First-principles data

compound	space group	case	method	surface energy [J/m2]
Al5AsP4	Cmc21	(100) surface	r2SCAN meta-GGA	0.9
Mn2Sc3AlO8	P4332	(210) surface	r2SCAN meta-GGA	1.6
orthorhombic TiP2	Pnma, #62	(101)-oriented surface	r2SCAN meta-GGA	1.2
tetragonal Mg3In2Sn3As8	P-42m, #111	(111)-oriented surface	r2SCAN+rVV10	0.8